[SevenNet-l3i5 (machine-learned potential)] Ti4C2GeAl (P-6m2): elastic tensor component C44 = 62.96 GPa, isotropic Poisson ratio (VRH) = 0.281, polycrystalline longitudinal sound velocity = 6.956 km s⁻¹, polycrystalline shear wave velocity = 3.837 km s⁻¹, Debye temperature from elastic constants = 531.9 K
[PET-OMAD-S (machine-learned potential)] Al₂InPAs₂ (P3m1, #156): elastic tensor component C44 = 27.28 GPa, isotropic Poisson ratio (VRH) = 0.295, theoretical Vickers hardness (H_v, empirical model) = 4.763 GPa, polycrystalline longitudinal sound velocity = 5.149 km s⁻¹, polycrystalline shear wave velocity = 2.779 km s⁻¹, Debye temperature from elastic constants = 321.6 K
[PET-MAD-S 1.6 (machine-learned potential)] Cs6Te2SeS (P3): elastic tensor component C44 = 8.49 GPa, isotropic Poisson ratio (VRH) = 0.276, polycrystalline longitudinal sound velocity = 2.317 km s⁻¹, polycrystalline shear wave velocity = 1.289 km s⁻¹, Debye temperature from elastic constants = 118.3 K
[Stillinger-Weber (force field)] ordered Cd₀.₇₅Zn₀.₂₅S₀.₅Te₀.₅ (P3m1, #156): elastic tensor component C44 = 26.71 GPa, isotropic Poisson ratio (VRH) = 0.281, polycrystalline longitudinal sound velocity = 4.093 km s⁻¹, polycrystalline shear wave velocity = 2.258 km s⁻¹, Debye temperature from elastic constants = 247.4 K
[PET-OMat-S (machine-learned potential)] In₂Ni₄ScLa (P-6m2, #187): elastic tensor component C44 = 32.18 GPa, isotropic Poisson ratio (VRH) = 0.334, polycrystalline longitudinal sound velocity = 4.218 km s⁻¹, polycrystalline shear wave velocity = 2.106 km s⁻¹, Debye temperature from elastic constants = 268.9 K
[PET-OMat-S (machine-learned potential)] Al₃AuZr₃Si₂ (P-62m, #189): elastic tensor component C44 = 63.33 GPa, isotropic Poisson ratio (VRH) = 0.396, polycrystalline longitudinal sound velocity = 5.013 km s⁻¹, polycrystalline shear wave velocity = 2.079 km s⁻¹, Debye temperature from elastic constants = 269.6 K
[MACE-MPA-0 (machine-learned potential)] Sr2GaO3H (I4mm): elastic tensor component C44 = 42.95 GPa, isotropic Poisson ratio (VRH) = 0.261, polycrystalline longitudinal sound velocity = 5.432 km s⁻¹, polycrystalline shear wave velocity = 3.091 km s⁻¹, Debye temperature from elastic constants = 422.8 K
[PBEsol] Sr₂LiNSe (P4/mmm, #123): elastic tensor component C44 = 31.36 GPa, isotropic Poisson ratio (VRH) = 0.206, polycrystalline longitudinal sound velocity = 5.002 km s⁻¹, polycrystalline shear wave velocity = 3.044 km s⁻¹, Debye temperature from elastic constants = 362.6 K